Calculated properties

crystal	symmetry	system	theory	remark	result
tetragonal hafnium telluride Hf3Te2	#139	-	DFT (LDA)	-	density of states within about 0.2 eV of the Fermi energy 0.504 states/eV per atom
orthorhombic Pt3AgCu4 intermetallic	#25	-3% axial strain in the [010] direction	optB88-vdW	-	density of states within about 0.2 eV of the Fermi energy 0.467 states/eV per atom
V4W	R-3m	-	WC	-	density of states within about 0.2 eV of the Fermi energy 1.441 states/eV per atom
rhombohedral yttrium oxide Y3O2	#166	-	r2SCAN+rVV10	doubtful: the average over energy may be far from the value at the Fermi level itself, and can even change the other way	density of states within about 0.2 eV of the Fermi energy 0.725 states/eV per atom
orthorhombic Ti4Co3Ni intermetallic	#38	-	DFT-PBEsol	-	density of states within about 0.2 eV of the Fermi energy 0.803 states/eV per atom
orthorhombic MnFePtNi5 intermetallic	#38	-	DFT (LDA)	-	density of states within about 0.2 eV of the Fermi energy 0.811 states/eV per atom; spin polarisation near the Fermi level -22.74 %; largest on-site spin moment 3.231 μB
Ti3Sb	Pm-3n	-2.4% biaxial strain in the (001) plane	DFT-PBEsol	-	density of states within about 0.2 eV of the Fermi energy 1.613 states/eV per atom; E(ε) − E(0) 18.74 meV atom⁻¹; direction-averaged in-plane stress σ_ip (positive for tension) -6.805 GPa
orthorhombic RhCu5Ir3 intermetallic	#44	-	EV93	-	density of states within about 0.2 eV of the Fermi energy 1.094 states/eV per atom